Calculated properties

β-Mo2N (001), clean surface, etch step *NH + HF(g) → F (on 1 Mo) + *NH-H (HF splitting its H-F bond; once the site has reacted with 1 HF), 1.44 nm² slab cell / r2SCAN+rVV10 (remark: r2SCAN+rVV10's magnetism here may be an artefact; the saddle covers only a later part of the step; the surface is metastable, as it has a lower form) / interatomic N-H distance in the activated complex (bond made by the reaction) 2.07 Å / interatomic F-H distance in the activated complex (bond cleaved by the reaction) 0.96 Å / minimum possible magnitude of the TS imaginary frequency 506 1/cm